Computed values

AgLi4NBr2 (R-3m) (on the lattice of NaLi4NBr2) was studied in r2SCAN+D4 (remark: doubtful), where its mean electronic dielectric constant ε∞ equals 4.590 and its orientationally averaged refractive index in the long-wavelength limit equals 2.143.
Within r2SCAN, BeZnSe2 (#33) (under 3 GPa pressure) is found to have an ε(0) of 8.2.
CsHgInBr6 (#149) (cell parameters taken from CsHgInCl6) was studied in r2SCAN (remark: without LO-TO splitting), where its highest optical phonon frequency at Γ equals 206 1/cm.
SrSnV2O8 (#164) was studied in PBEsol, where its bulk elastic modulus equals 76 GPa.